Calculated properties

formula & case & functional & remark & quadrupole coupling C_Q of ¹⁷O [MHz] \\
\hline
reduced-density amorphous InGaZnO4 (ρ = 5.24 g cm⁻³) & O atom (bonded to 1 Ga and 2 Zn; 3.36 Å from the defect) at an O vacancy (charge 0; the missing O was bonded to 2 Ga and 2 Zn; nearest metals Ga at 1.5 Å, Ga at 1.6 Å, Zn at 2.5 Å, Zn at 3.3 Å and Zn at 3.6 Å) & LAK on r2SCAN geometries & such values missed their lab check; a learned potential made the glass; the sign means little, as η is near 1 & -3.14 \\